{"formula": "palmierite-type Sr₃(PO₄)₂", "xc": "DFT (r2SCAN)", "Fröhlich α (electrons)": 3.44, "electron polaron binding energy [meV]": 159, "electron polaron effective mass [m_0]": 0.98, "hole Fröhlich coupling constant": 8.59, "mean LO phonon frequency ωLO [meV]": 44}